Computed values

According to PBEsol, Ni₄Mg₂As₃P (space group Amm2, #38) has a mean nearest-neighbour (NN) distance of arsenic for a coordination number of 5 of 2.350 Å.